Computed values

[r2SCAN+SOC] VRuRhZn (space group F-43m), (110) surface, 4.2 Å film: work function Φ = 4.9 eV
[r2SCAN] tetragonal CsO2(001) (space group I4/mmm, no. 139), 14.3 Å thin film: work function Φ = 4.3 eV
[AM05] La3In2Ge, film, in (10-10) orientation,, ca. 9 Å thick, in the ordered crystal's own setting: work function Φ = 2.6 eV
[r2SCAN] YTiGe(100) (space group I4/mmm, no. 139), 8.0 Å thin film: work function Φ = 3.5 eV
[mBEEF] VCr (space group Cmmm), (010) surface, 8.3 Å film (remark: doubtful: the cell isn't fully relaxed): work function Φ = 4.9 eV
[BLYP] ordered PdGe0.5Si0.5(100) (space group P21, no. 4), 4.9 Å thin film (remark: doubtful): work function Φ = 4.0 eV
[vdW-DF-C09] CaMgAu2, film, in (10-10) orientation,, ≈9-Å-thick layer with the outermost Au substituted by Zn, indices in the ordered crystal's lattice basis: work function Φ = 2.6 eV
[SCAN+rVV10] TaMo3(110) (space group Fm-3m, no. 225), 13.4 Å thin film: work function Φ = 4.6 eV
[PBEsol] MgLaPdAg(11-20) (space group R3m, no. 160), 4.6 Å thin film: work function Φ = 3.2 eV
[PBEsol] Sc3SnO (space group P4/mbm), (100) surface, 12.3 Å film: work function Φ = 2.8 eV
[PBEsol] W3Te4, film, in (10-11) orientation,, ~14 Å thick, outermost Te replaced by S: work function Φ = 4.9 eV
[r2SCAN] YNiAl4Ge2(11-20) (space group R-3m, no. 166), 6.1 Å thin film: work function Φ = 4.3 eV